{"formula": "WMo (0 1 0)", "sg": "Cmmm", "case": "11.1-Å-thick slab", "xc": "DFT-PBE", "work function Φ [eV]": 4.62}